First-principles data

compound	symmetry	system	method	remark	result
C5 Ti2 W1 Zr2	R3m	B_C defect (next to 3 Ti and 3 W), substituted fraction x = 1/20	GGA-PBEsol	-	substitution energy -0.13 eV
Al5 As5 Ga1 Sb1	Pm	Sn_As defect (site 5 of 5), substituted fraction x = 1/20	GGA-PBEsol	-	substitution energy 2.04 eV
Ag1 Au2 Ba6 Pd1	R3	neutral V_Au defect (next to 1 Ag and 6 Ba), 30-atom supercell, referenced to the pure elements	BEEF-vdW	doubtful: it includes the strain energy of another functional's geometry	formation energy 1.65 eV
wolframite-type indium orthotantalate	-	Pt_Ta defect, substituted fraction x = 1/4	PET-OMat-S (machine-learned potential)	-	substitution energy 9.50 eV